Calculated properties

Compound; Case; Method; Remark; Result
fluorinated m-HfO₂(001) with 7.6 bridging F/nm²; "surface O atom (bonded to 2 Hf, and to Si of the adsorbate; 0.1 Å below the adsorbate-free surface's top heavy atom) beside reacted trisilylamine (split into H6NSi2 (on Hf) and SiH3 (on O)), adsorbed at an areal density of 0.95/nm²"; PBEsol ΔSCF on r²SCAN+rVV10 geometries; "its lab check passed, but had no case like this; one of several forms of this termination; the surface is metastable, as it has a lower form; other products may be lower"; "E_B(O 1s) (adsorbate-free surface E_vac = 0, calibrated to one experimental line) 537.55 eV; O 1s CLS relative to the substrate component 1.03 eV"
amorphous SiO2 with 4.1 OH per nm²; "surface O atom (bonded to Si, and to V of the adsorbate; accepting an H bond from O; 0.6 Å below the adsorbate-free surface's top heavy atom; one of 2 alike) beside the adsorbed product of the step O-H* + O-VOCl2* → (O)2VOCl* + HCl (earlier: VOCl3 binds at O-H and loses Cl as HCl), coverage 0.69 per nm²"; HSE06 ΔSCF on r²SCAN+rVV10 geometries; "its lab check passed, but had no case like this; one small patch, and a learned potential made the glass; the surface is metastable, as it has a lower form; the product may have lower forms"; "E_B(O 1s) (adsorbate-free surface E_vac = 0, calibrated to one experimental line) 538.11 eV; O 1s CLS relative to the substrate component -0.06 eV"
bare (110)-oriented surface of rutile-structured TiO₂; "O atom (in OH; bonded to H, and to Ti of the surface) of the adsorbed product of the step H2O → OH* + H* (H2O dissociates at a bond to H), adsorbed at an areal density of 0.87/nm²"; PBEsol ΔSCF on r²SCAN+rVV10 geometries; the product may have lower forms; "E_B(O 1s) (adsorbate-free surface E_vac = 0, calibrated to one experimental line) 537.04 eV; O 1s CLS relative to the substrate component 0.93 eV"
hydroxylated wurtzite ZnO(0001) with a bridging OH density of 5.6 × 10¹⁴ cm⁻²; "O atom (bonded to C, and to Zn of the surface; accepting an H bond from O) of intact adsorbed CO, adsorbed at an areal density of 0.92/nm²"; PBEsol ΔSCF on r²SCAN+rVV10 geometries; "the slab has an unscreened polarization field; the slab's own field lowers the top's lines by roughly 0.2 eV against the substrate's; a bond of the surface opens"; "E_B(O 1s) (adsorbate-free surface E_vac = 0, calibrated to one experimental line) 534.55 eV; O 1s CLS relative to the substrate component 1.03 eV"
bare (0001) surface of α-Al₂O₃; O atom (bonded to C, and to Al of the surface) of intact adsorbed COS, adsorbed at an areal density of 0.73/nm²; r²SCAN ΔSCF on r²SCAN+rVV10 geometries; its lab check passed, but had no case like this; "E_B(O 1s) (adsorbate-free surface E_vac = 0, calibrated to one experimental line) 537.95 eV; O 1s CLS relative to the substrate component 2.61 eV; initial-state part of BE(O 1s) − BE(substrate O 1s) 2.25 eV; final-state (screening) contribution to the O 1s binding energy shift from the substrate line 0.36 eV"
hydroxylated monoclinic ZrO₂ (1̄11) facet with 4.5 μ-OH groups per nm²; "surface O atom (bonded to 3 Zr, and to Zn of the adsorbate; 1.2 Å below the adsorbate-free surface's top heavy atom) beside intact adsorbed ZnEt2, adsorbed at an areal density of 0.75/nm²"; PBEsol ΔSCF on r²SCAN+rVV10 geometries; "its lab check passed, but had no case like this; a bond of the surface opens"; "E_B(O 1s) (adsorbate-free surface E_vac = 0, calibrated to one experimental line) 534.56 eV; O 1s CLS relative to the substrate component -0.27 eV"